Computed values

r²SCAN run on C11b molybdenum digermanide, Ge-site Fe, 1 in 18 finished: substitution energy E_sub = 1.09 eV
r²SCAN run on dimagnesium silicide (Mg2Si) (P-62m, hexagonal), Si-site As (site 2 of 2), 1 in 18 (remark: doubtful) finished: substitution energy E_sub = -1.49 eV